{"compound": "La3Cu3Sb4 (lanthanum copper antimonide)", "space_group": "No. 220", "system": "temperature: 300, bands: hse06, carriers: electrons, doping: 19", "method": "AMSET without the carriers' screening of phonons (r²SCAN's bands fitted to HSE06's, with spin-orbit coupling)", "mobility of electrons at 300 K by AMSET [cm²/(V s)]": 587, "mobility of electrons at 300 K by AMSET along the second-best axis [cm²/(V s)]": 587, "share of polar phonons in the pure crystal's scattering of electrons at 300 K [%]": 97, "rate at which polar phonons scatter electrons in the pure crystal at 300 K [per ps]": 11.6, "mobility with 10¹⁹ electrons per cm³ at 300 K by AMSET [cm²/(V s)]": 405, "conductivity with 10¹⁹ electrons per cm³ at 300 K by AMSET [S/cm]": 649}
{"compound": "orthorhombic CdSnO3", "system": "temperature: 300, bands: hse06, carriers: electrons, doping: 19", "method": "AMSET (r²SCAN's bands fitted to HSE06's, with spin-orbit coupling)", "mobility of electrons at 300 K by AMSET [cm²/(V s)]": 129, "mobility of electrons at 300 K by AMSET along the second-best axis [cm²/(V s)]": 129, "share of polar phonons in the pure crystal's scattering of electrons at 300 K [%]": 99, "rate at which polar phonons scatter electrons in the pure crystal at 300 K [per ps]": 63.2, "mobility with 10¹⁹ electrons per cm³ at 300 K by AMSET [cm²/(V s)]": 177, "conductivity with 10¹⁹ electrons per cm³ at 300 K by AMSET [S/cm]": 284}
{"compound": "MgIn2SnO6 (magnesium indium tin oxide)", "space_group": "No. 146", "system": "temperature: 300, bands: hse06, carriers: electrons, doping: 19", "method": "AMSET (r²SCAN's bands fitted to HSE06's, with spin-orbit coupling)", "mobility of electrons at 300 K by AMSET [cm²/(V s)]": 270, "mobility of electrons at 300 K by AMSET along the second-best axis [cm²/(V s)]": 274, "share of polar phonons in the pure crystal's scattering of electrons at 300 K [%]": 97, "rate at which polar phonons scatter electrons in the pure crystal at 300 K [per ps]": 23.8, "mobility with 10¹⁹ electrons per cm³ at 300 K by AMSET [cm²/(V s)]": 169, "conductivity with 10¹⁹ electrons per cm³ at 300 K by AMSET [S/cm]": 271}
{"compound": "GeSiO4", "space_group": "No. 13", "system": "temperature: 300, bands: hse06, carriers: electrons, doping: 19", "method": "AMSET (r²SCAN's bands fitted to HSE06's, with spin-orbit coupling)", "mobility of electrons at 300 K by AMSET [cm²/(V s)]": 338, "mobility of electrons at 300 K by AMSET along the second-best axis [cm²/(V s)]": 335, "share of polar phonons in the pure crystal's scattering of electrons at 300 K [%]": 81, "rate at which polar phonons scatter electrons in the pure crystal at 300 K [per ps]": 11.8, "mobility with 10¹⁹ electrons per cm³ at 300 K by AMSET [cm²/(V s)]": 157, "conductivity with 10¹⁹ electrons per cm³ at 300 K by AMSET [S/cm]": 252}
{"compound": "Te5S", "space_group": "C2", "system": "temperature: 300, bands: hse06, carriers: electrons, doping: 19", "method": "AMSET without the carriers' screening of phonons (r²SCAN's bands fitted to HSE06's, with spin-orbit coupling)", "mobility of electrons at 300 K by AMSET [cm²/(V s)]": 446, "mobility of electrons at 300 K by AMSET along the second-best axis [cm²/(V s)]": 445, "share of polar phonons in the pure crystal's scattering of electrons at 300 K [%]": 75, "rate at which polar phonons scatter electrons in the pure crystal at 300 K [per ps]": 14.8, "mobility with 10¹⁹ electrons per cm³ at 300 K by AMSET [cm²/(V s)]": 291, "conductivity with 10¹⁹ electrons per cm³ at 300 K by AMSET [S/cm]": 466}
{"compound": "CsScSe2", "space_group": "R-3m", "system": "temperature: 300, bands: hse06, carriers: electrons, doping: 19", "method": "AMSET without the carriers' screening of phonons (r²SCAN's bands fitted to HSE06's, with spin-orbit coupling)", "mobility of electrons at 300 K by AMSET [cm²/(V s)]": 26, "mobility of electrons at 300 K by AMSET along the second-best axis [cm²/(V s)]": 29, "share of polar phonons in the pure crystal's scattering of electrons at 300 K [%]": 99, "rate at which polar phonons scatter electrons in the pure crystal at 300 K [per ps]": 129.6, "mobility with 10¹⁹ electrons per cm³ at 300 K by AMSET [cm²/(V s)]": 21, "conductivity with 10¹⁹ electrons per cm³ at 300 K by AMSET [S/cm]": 34}
{"compound": "GaSiO2N", "space_group": "No. 12", "system": "temperature: 300, bands: hse06, carriers: electrons, doping: 19", "method": "AMSET (r²SCAN's bands fitted to HSE06's, with spin-orbit coupling)", "mobility of electrons at 300 K by AMSET [cm²/(V s)]": 315, "mobility of electrons at 300 K by AMSET along the second-best axis [cm²/(V s)]": 299, "share of polar phonons in the pure crystal's scattering of electrons at 300 K [%]": 84, "rate at which polar phonons scatter electrons in the pure crystal at 300 K [per ps]": 12.1, "mobility with 10¹⁹ electrons per cm³ at 300 K by AMSET [cm²/(V s)]": 126, "conductivity with 10¹⁹ electrons per cm³ at 300 K by AMSET [S/cm]": 201}
{"compound": "LiMgPdSn-type TiFeCoAl", "system": "temperature: 300, bands: hse06, carriers: electrons, doping: 19", "method": "AMSET without the carriers' screening of phonons (r²SCAN's bands fitted to HSE06's, with spin-orbit coupling)", "mobility of electrons at 300 K by AMSET [cm²/(V s)]": 122, "mobility of electrons at 300 K by AMSET along the second-best axis [cm²/(V s)]": 122, "share of polar phonons in the pure crystal's scattering of electrons at 300 K [%]": 72, "rate at which polar phonons scatter electrons in the pure crystal at 300 K [per ps]": 8.8, "mobility with 10¹⁹ electrons per cm³ at 300 K by AMSET [cm²/(V s)]": 83, "conductivity with 10¹⁹ electrons per cm³ at 300 K by AMSET [S/cm]": 132}
{"compound": "SnGeO4", "space_group": "No. 13", "system": "temperature: 300, bands: hse06, carriers: electrons, doping: 19", "method": "AMSET (r²SCAN's bands fitted to HSE06's, with spin-orbit coupling)", "mobility of electrons at 300 K by AMSET [cm²/(V s)]": 341, "mobility of electrons at 300 K by AMSET along the second-best axis [cm²/(V s)]": 336, "share of polar phonons in the pure crystal's scattering of electrons at 300 K [%]": 94, "rate at which polar phonons scatter electrons in the pure crystal at 300 K [per ps]": 20.3, "mobility with 10¹⁹ electrons per cm³ at 300 K by AMSET [cm²/(V s)]": 206, "conductivity with 10¹⁹ electrons per cm³ at 300 K by AMSET [S/cm]": 330}
{"compound": "Ag2PdO2 (silver palladium oxide)", "space_group": "No. 71", "system": "temperature: 300, bands: hse06, carriers: electrons, doping: 19", "method": "AMSET without the carriers' screening of phonons (r²SCAN's bands fitted to HSE06's, with spin-orbit coupling)", "mobility of electrons at 300 K by AMSET [cm²/(V s)]": 32, "mobility of electrons at 300 K by AMSET along the second-best axis [cm²/(V s)]": 31, "share of polar phonons in the pure crystal's scattering of electrons at 300 K [%]": 97, "rate at which polar phonons scatter electrons in the pure crystal at 300 K [per ps]": 93.4, "mobility with 10¹⁹ electrons per cm³ at 300 K by AMSET [cm²/(V s)]": 28, "conductivity with 10¹⁹ electrons per cm³ at 300 K by AMSET [S/cm]": 44}
{"compound": "Co3RhSn3Ge3Te6", "space_group": "No. 148", "method": "AMSET without the carriers' screening of phonons (r²SCAN's bands fitted to HSE06's, with spin-orbit coupling)", "mobility of electrons at 300 K by AMSET [cm²/(V s)]": 39, "peak power factor with electrons at 300 K by AMSET [μW/(cm K²)]": 29.8, "Seebeck coefficient with 10¹⁹ electrons per cm³ at 300 K by AMSET [μV/K]": -438, "peak figure of merit with electrons at 300 K for an assumed lattice": 0.60, "mobility of electrons at 300 K by AMSET along the second-best axis [cm²/(V s)]": 39, "rate at which polar phonons scatter electrons in the pure crystal at 300 K [per ps]": 29.8}
{"compound": "Ca3Hg3Sb4 (calcium mercury antimonide)", "space_group": "No. 220", "system": "temperature: 300, bands: hse06, carriers: electrons, doping: 19", "method": "AMSET without the carriers' screening of phonons (r²SCAN's bands fitted to HSE06's, with spin-orbit coupling)", "mobility of electrons at 300 K by AMSET [cm²/(V s)]": 511, "mobility of electrons at 300 K by AMSET along the second-best axis [cm²/(V s)]": 511, "share of polar phonons in the pure crystal's scattering of electrons at 300 K [%]": 94, "rate at which polar phonons scatter electrons in the pure crystal at 300 K [per ps]": 20.3, "mobility with 10¹⁹ electrons per cm³ at 300 K by AMSET [cm²/(V s)]": 443, "conductivity with 10¹⁹ electrons per cm³ at 300 K by AMSET [S/cm]": 709}